DFT results

At the PET-OMAD-S (machine-learned potential) level, Rh₂In₃ (P-3m1) shows a ΔH_f of -0.39 eV/atom.

According to vdW-DF-cx, Mg₂ZnS₂Se (Cmc2₁) (remark: doubtful: it includes the strain energy of another functional's geometry) has a ΔH_f of -1.22 eV/atom.